First-principles data

compound & space group & system & functional & remark & result \\
\hline
perovskite CaTiO3 with 5 Ti replaced by Hf in a supercell of 8 formula units & - & constant-strain, single-domain values at 0 K for one stress-free quasirandom P1 structure, pseudocubic axes ordered a ≤ b ≤ c & PBEsol & not checked against measurements; the cell is polar, so this may be a frozen ferroelectric's response; r2SCAN+rVV10 overestimates undoped CaTiO3's permittivity & b-axis large-signal dielectric constant κ for a ±1 MV/cm field swing 45.5; induced dipole moment per unit volume along b at 1 MV/cm (dielectrically stiffer sense) 3.87 μC cm⁻²; energy-storage density W at E = 1 MV/cm (E ∥ b, stiffer polarity) 1.92 J/cm³; induced polarization ΔP at E = 1 MV/cm in the more polarizable sense of b 4.02 μC cm⁻²; energy-storage density W at E = 1 MV/cm (E ∥ b, softer polarity) 2.03 J/cm³ \\
HfO2 in the polar orthorhombic Pca2_1 structure with La replacing 12.5% and Ce replacing 6.25% of the cations, charge-balanced by vacancies on 3.12% of the O sites & - & all stresses relaxed to zero, one SQS model Hf26La4Ce2O62, homogeneous (not domain-wall) switching with polar and spacer layers swapped & HSE06 on r2SCAN+rVV10 geometries & not checked against measurements; the polar phase is strongly distorted & transition-state energy for polarization switching, relative to the initial polar state 29.9 meV per formula unit \\
gas-phase reaction SnH3(SMe) → SnH2 + MeSH & - & - & ωB97M(2)//PBE0-D3(BJ) & not checked against measurements & 298 K reaction enthalpy 129.3 kJ/mol \\
mono-F-terminated Si(100)-(2×1) (one F bonded to each dimer atom) & - & etch step (*Si)2(*SiF)Si• + Cl2(g) → (*Si)2(*SiF)SiCl + Cl(g) (the dangling bond taking Cl from Cl2), surface unit cell of 1.18 nm² & rev-vdW-DF2//r2SCAN+rVV10 & not checked against measurements; other bonds change too; the path was followed in a higher electronic state; without the halogen atom's spin-orbit coupling & reaction energy before product desorption, relative to the separated reactants -3.19 eV \\
the gas-phase ion-pair formation e⁻ + CH2FO → HCOF⁺ + H⁻ + e⁻ & - & parent molecule: fluoromethoxy radical & ωB97M-V//ωB97X-D3(BJ) & not checked against measurements & 0 K thermochemical limit for the reaction 11.88 eV \\
Al-terminated Al3Ti(110) with one Al atom in the surface plane replaced by Ta & - & - & r2SCAN+rVV10 on rescaled rev-vdW-DF2 geometries & the same calculation in rev-vdW-DF2 missed its lab check on pure metals & reaction energy ΔE for host + Ta(s) → Ta-substituted host + Al(s) 2.19 eV; segregation energy E_seg with respect to the same type of site at a depth of 5.4 Å (negative if this site is favoured) 0.86 eV \\
interstitial O in the Ta(110) subsurface & - & O coverage of 1.6 atoms/nm², most favorable site 2.15 to 4.3 Å beneath the surface & RPBE on rescaled rev-vdW-DF2 geometries & the same calculation in rev-vdW-DF2 missed its lab check on pure metals & O absorption energy relative to H2O(g) − H2(g) (negative if exothermic) -0.88 eV; relative energy vs. surface O 1.50 eV \\
SiC & P6_3mc & cleavage fracture along a (0001) sheet of H_i defects, 4H crystal, H sheet density 24.4 × 10¹⁴ cm⁻² (2 per primitive planar cell), no net cell charge, split between atomic layers 1.89 Å apart, exposing Si on one face and C on the other & r2SCAN+rVV10 on r2SCAN geometries & not checked against measurements; the guests by themselves already part the crystal & peak cohesive stress in unrelaxed cleavage, approximated by the stress at r2SCAN's peak-stress opening 1.02 GPa; relative change in cohesive strength vs. the pure crystal (estimated at the r2SCAN peak-stress separation) -98.2 % \\
aqueous AlF2(H2O)-OAl(OH)2(H2O) + H3PO4 reaction (Al–O cleavage, Al2O3 cluster model) & - & 3 extra explicit H2O, [etchant] = 1 M, incoming ligand coordinates to the metal first & PBE0-D3(BJ)/SMD//B3LYP-D4 & this method missed its lab check; includes the metal's uptake of water; the metal may hold too few waters; forms with a further bridge, which can be much lower, were left out & complexation free energy at 25 °C (reactant complex minus separated reactants) -23.8 kJ/mol; Gibbs free energy of the first transition state (Al-O bond formation) relative to the separated reactants at 25 °C -7.7 kJ/mol; ΔG(separated reactants → intermediate) at 25 °C, with the bond still intact and a new ligand other than water on the metal -46.9 kJ/mol; relative free energy of TS2 at 25 °C (Al-O cleavage, separated reactants taken as zero) -16.4 kJ/mol; free energy of the product complex with respect to the isolated reactants at 25 °C -43.2 kJ/mol \\
the aqueous cleavage of the Si-N bond of Si(OH)2-NH in the ring Si(OH)2NH(SiH2NH) (a cluster model of silicon nitride) by OH⁻ & - & 3 further explicit waters, etchant at 1 mol/L, associative path & ωB97M-V/C-PCM//B3LYP-D4 & this method missed its lab check; ωB97M-V's Si-N barriers are far below those from measured etch rates & activation free energy at 25 °C (largest rise from the reactants or any earlier minimum) 41.2 kJ/mol; decadic logarithm of the Eyring–Polanyi rate per bond in s⁻¹ at 25 °C with etchant at 1 mol dm⁻³ 5.6 \\
monoclinic ZrO2 & P21/c & interstitial O, charge +1, spin 1/2, about C1 symmetry, nucleus: O with 3 Zr at 2.07 to 2.15 Å and 1 O at 2.24 Å, 2.24 Å from the atom with the most spin & r2SCAN on HSE06 geometries & this charge is never the stable one & ¹⁷O NQCC -1.99 MHz; N↑ − N↓ in the atom's Voronoi cell 0.180 electrons \\
a-InGaZnO4 cooled at a rate of 270 × 10¹² K/s & - & O atom (bonded to 1 In and 2 Ga; 3.46 Å from the defect) at interstitial H (charge +1; as a hydroxyl; nearest metals Ga at 2.3 Å, Ga at 2.5 Å, In at 3.2 Å, Ga at 3.4 Å and In at 3.5 Å) & r2SCAN & such values missed their lab check; a learned potential made the glass; includes a lasting rearrangement of the glass & ¹⁷O C_Q 5.46 MHz; η (EFG) 0.48 \\
RuF adsorbed on N-precovered Ru(0001) with 5.9 N atoms per nm² & - & 1.02 nm² surface supercell & rev-vdW-DF2 & this method missed its lab check on clean surfaces & formation energy relative to Ru(s), HF(g) and H2(g) 0.81 eV; change in adsorbate binding energy from the clean surface (positive = weakened, negative = strengthened) 0.56 eV \\
amorphous Ga-Zn-O with Ga:Zn = 1:1 & - & Ga atom (neighbours O at 1.78, 1.84 and 1.88 Å; nearest metal Ga at 2.61 Å; 2.3 Å from the defect) at an O vacancy holding one H (charge 0; as H on metal; the missing O was bonded to 3 Ga; nearest metals Ga at 1.8 Å, Ga at 1.9 Å, Ga at 2.3 Å, Zn at 3.1 Å and Zn at 3.2 Å) & r2SCAN & a learned potential made the glass; this form is never the stable one in HSE06 & local s spin magnetization inside the PAW sphere 0.036 electrons; p-electron spin moment of the atom within its PAW sphere 0.069 electrons; spin-up minus spin-down d occupation in the atom's PAW sphere 0.021 electrons \\
As + Ir system (two neutral atoms in free space) & - & lowest electronic state obtained, classical binary collision, repulsive part of the potential only, energy in the centre-of-mass frame & scalar-relativistic LDA & not checked against measurements & diffusion cross-section Q⁽¹⁾ at E = 100 eV 4.59 Å²; diffusion cross-section Q⁽¹⁾ at E = 300 eV 3.06 Å²; diffusion cross-section Q⁽¹⁾ at E = 1000 eV 1.74 Å²; diffusion cross-section Q⁽¹⁾ at E = 3000 eV 0.973 Å² \\
wet-etch step in which acid hydrolysis with H3O⁺(aq) breaks the B-O bond of B(OH)2-OSi(OH)3 (model cluster for borosilicate glass) & - & 3 additional explicit water molecules, 1 M etchant, associative mechanism & DLPNO-CCSD(T)/CBS//B3LYP-D4 plus ωB97M-V/SMD solvation & this method missed its lab check; probably too high, as the hydronium must stay beside the bond & complexation free energy at 25 °C (reactant complex minus separated reactants) 35.7 kJ/mol; Gibbs free energy of the first transition state (B-O bond formation) relative to the separated reactants at 25 °C 65.0 kJ/mol; G_rel of the 1st intermediate (adduct, T = 25 °C, referenced to separated reactants) 60.3 kJ/mol; free energy of intermediate 2 (an adduct) with respect to the isolated reactants at 25 °C 68.0 kJ/mol; relative Gibbs energy of TS3 (B-O scission and H transfer, 25 °C, separated reactants = 0) 83.1 kJ/mol; free energy of the product complex with respect to the isolated reactants at 25 °C 39.8 kJ/mol \\
amorphous In-Zn-O with In:Zn = 2:1 & - & O atom (neighbours Zn at 2.01 Å (which has 4 O), In at 2.09 Å (3 O), In at 2.19 Å (5 O), In at 2.40 Å (6 O); 4.26 Å from the defect) at an O vacancy (charge +1; the missing O was bonded to 1 In and 3 Zn; nearest metals Zn at 1.9 Å, Zn at 2.4 Å, In at 2.4 Å, Zn at 2.5 Å and In at 3.3 Å) & HSE06 on r2SCAN geometries & not checked against measurements; a learned potential made the glass; this form is never the stable one in HSE06 & ¹⁷O isotropic hfcc -37.6 MHz; principal ¹⁷O HFCC (smallest in magnitude) -25.5 MHz; principal ¹⁷O hyperfine coupling constant of intermediate magnitude -25.8 MHz; largest-magnitude ¹⁷O A-tensor principal component -61.6 MHz \\
amorphous Ga-Zn oxide (Ga:Zn = 2:1) & - & Ga atom (bonded to 5 O; to 4 O without the defect; 2.67 Å from the defect) at interstitial H (charge +1; as a hydroxyl; nearest metals Zn at 2.2 Å, Zn at 2.4 Å, Zn at 2.5 Å, Ga at 2.7 Å and Zn at 2.9 Å) & r2SCAN & such values missed their lab check; a learned potential made the glass & gallium-71 quadrupolar coupling C_Q 14.3 MHz; η (EFG) 0.49 \\
rhodium cluster (n = 6) on a bare TaN(100) substrate in the distorted cubic phase & - & - & PBEsol & a soft, vacancy-free slab, unlike the real crystal; the same calculation in r2SCAN+rVV10 missed its lab check; reactions weren't searched for, so a lower one may exist & energy of a surface-bond-breaking form relative to the ground-state intact form -0.51 eV \\
gas-phase dissociative electron attachment e⁻ + PhNO2 → C6H4NO2 (SMILES O=[N+]([O-])c1[c]cccc1) + H⁻ & - & parent molecule: nitrobenzene & B2GP-PLYP-D3(BJ)//ωB97X-D3(BJ) & not checked against measurements & 0 K thermochemical limit for the reaction 4.40 eV \\
gas-phase reaction of NbF5 with CH3CH(CH3)OH to form Nb(CH3CH(CH3)O)F4 by proton transfer and HF elimination & - & - & ωB97M-V//ωB97X-D3(BJ) & this method missed its lab check on transition metals' reaction enthalpies & ΔH_r(T = 298 K) -3.0 kJ/mol; reaction free energy ΔG at 100 °C and 1 bar 6.6 kJ/mol; reaction free energy ΔG at 200 °C and 1 bar 10.1 kJ/mol; reaction free energy ΔG at 300 °C and 1 bar 13.5 kJ/mol; reaction free energy ΔG at 400 °C and 1 bar 17.0 kJ/mol \\
single Br_Si defect 4.4 Å beneath the Si-terminated (111) surface of C54-TiSi2 & - & indexed with a < b < c & BEEF-vdW on rescaled rev-vdW-DF2 geometries & the same calculation in rev-vdW-DF2 missed its lab check on pure metals; the clean surface is partly reconstructed & substitution energy ΔE_sub (Br source: HBr gas minus 0.5 H2, Si sink: solid Si) 2.56 eV \\
pristine molybdenum (110) substrate & - & surface Mo atom (bonded to H and 10 Mo, and to Si of the adsorbate; level with the adsorbate-free surface's top heavy atom; one of 4 alike) beside the adsorbed product of the step Si2H6 → SiH3* + SiH3*, adsorbate coverage of 0.89 per nm² & r2SCAN on r2SCAN+rVV10 geometries & the product may have lower forms & Bader atomic charge q(Mo) in the electronic ground state 0.12 e; atoms-in-molecules (AIM) charge on Mo with the core vacancy present and its charge counted -0.36 e \\
freestanding anatase (I41/amd) TiO2 (001) slab with 6 cation layers & - & (2×2) surface cell of 57 Å², 1 NH3 adsorbed per side & one-shot HSE06 on r2SCAN+rVV10 orbitals and geometries & not checked against measurements; sensitive to the arrangement of H & ionisation energy change ΔIE from the bare film (bulk band-edge reference, two-face average) 0.89 eV \\
clean (111) surface of copper & - & reaction Ru(EtCp)2 → C14H17Ru* + H* (by C-H scission; Ru(EtCp)2 = bis(ethylcyclopentadienyl)ruthenium) at a full inhibitor layer of ethanethiol (bound by EtSH → C2H5S* + ½ H2; 6.1 per nm²), less one molecule per cell,, 1.48 nm² surface unit cell & r2SCAN+rVV10 & - & transition-state Bader charge of the reacting C atom -0.18 e; transition-state Bader charge of the reacting H atom -0.15 e \\
scandium-doped wurtzite GaN (8.33% of cation sites) & - & (0001) film, in-plane biaxial strain -1%, a single quasi-random Ga44Sc4N48 configuration & PBEsol & not checked against measurements & clamped static relative permittivity perpendicular to the c axis 10.16; ε_∥(0) for E ∥ c at fixed strain 11.52 \\
second transition state in the aqueous cleavage of the Ge-Si bond of Ge(OSiH3)(SiH3)2-SiH3 (a cluster model of SiGe under its native oxide) by HF2⁻ & - & 3 further explicit waters, etchant at 1 mol/L, associative path; at this point: Ge-F forms, Ge-Si breaks and 2 H transfers & B3LYP-D4/C-PCM & - & d(Ge–Si) for the bond to the leaving group 3.457 Å; absolute value of the imaginary frequency 77 cm^-1; r(Ge–F, forming) 2.880 Å; angle between the forming bond and the leaving-group bond 94 deg \\
one Mn atom on substrate-free graphene with a V_6 hole (one C6 ring removed) and one F attached to each of its 6 rim atoms & - & adsorbed state, relaxed & r2SCAN+rVV10 & this method missed its lab check & d_⊥ from the sheet mid-plane 1.98 Å \\
dissociative electron ionisation of isolated B(NH2) (products: B⁺, NH2, 2 e⁻) & - & - & r2SCAN-D4//ωB97X-D3(BJ) & not checked against measurements & 0 K thermochemical limit for the reaction 14.19 eV \\
pristine RuAl (110) facet & - & N atom (in C6H18N3Sn; bonded to 2 C and Sn, and to Al of the surface) of reacted Sn(NMe2)4 (split into C6H18N3Sn (on Al and Ru) and C2H6N (on Al and Ru)), adsorbate coverage of 1.00 per nm² & PBEsol ΔSCF on r2SCAN+rVV10 geometries & its lab check passed, but had no case like this; other products may be lower & binding energy of the N 1s photoemission line (zero at the Fermi level, calibrated using one measured line) 398.15 eV \\
elementary step CH3NCH2CHN(CH2)CH3* → CH3N(CH2)CHCHNCH3* + H* at the Co/Si-terminated (100) surface of CoSi & - & - & RPBE//rev-vdW-DF2 & not checked against measurements & reaction energy with each species adsorbed separately -0.07 eV \\
bulk AlF3 & R-3c & etch reaction AlF3(s) + HCl(g) → AlF2Cl(g) + HF(g) & rev-vdW-DF2//r2SCAN+rVV10 & only r2SCAN+rVV10 has a lab check's verdict & overall reaction energy per removed atom 3.07 eV \\